Calculated properties

Within GGA-PBEsol, one Ru atom adsorbed on the Cu(100) slab with an applied equibiaxial tensile strain of 3% (remark: the same calculation in r2SCAN+rVV10 missed its lab check on metal adatoms; the adatom is metastable, as it's lower once it enters or rearranges the surface) is found to have an E_ads (vs. isolated atom, negative = bound) of -4.642 eV.

a single Mo adatom on Ti-substituted Ru(0001) (Ti in 1/4 of the top layer) was studied in GGA-PBEsol (remark: the same calculation in r2SCAN+rVV10 missed its lab check on metal adatoms; the added element's arrangement is assumed), where its E_ads (vs. isolated atom, negative = bound) equals -6.577 eV.

Within GGA-PBEsol, a single Mo adatom on Co-substituted W(110) (Co in 1/4 of the top layer) (remark: the same calculation in r2SCAN+rVV10 missed its lab check on metal adatoms; the added element's arrangement is assumed) is found to have an E_ads (vs. isolated atom, negative = bound) of -6.514 eV.